Mg at the bcc W Σ9 (114)[1-10] symmetric tilt GB, lowest-energy site, one solute atom per 0.85 nm²
functional: DFT-r2SCAN
distance between the magnesium solute and its closest tungsten neighbor: 2.82 angstrom
Bader partial charge of the Mg impurity atom: 1.60 e
Voronoi volume of the Mg solute: 20.6 Å³